DFT results

compound	space group	theory	result
monoclinic Sm₂Te₄O₁₁	#15	r2SCAN	elastic constant C11 157 GPa; elastic constant C12 34.5 GPa; elastic constant C13 38.6 GPa; elastic constant C22 110 GPa; elastic constant C23 41.7 GPa; elastic constant C33 75.5 GPa
rhombohedral Ga₃Ir₄Mg	#166	r2SCAN	elastic constant C11 370 GPa; elastic constant C12 159 GPa; elastic constant C13 148 GPa; elastic constant C33 392 GPa; elastic constant C44 104 GPa; elastic constant C14 -1.6 GPa
orthorhombic NiMg₁₄CaO₁₆	#47	r²SCAN+U	elastic constant C44 142 GPa; elastic constant C55 139 GPa; elastic constant C66 140 GPa
monoclinic MgH₄C₄O₆	#15	r2SCAN	elastic constant C11 59.0 GPa; elastic constant C12 46.6 GPa; elastic constant C13 33.6 GPa; elastic constant C22 98.9 GPa; elastic constant C23 16.6 GPa; elastic constant C33 72.4 GPa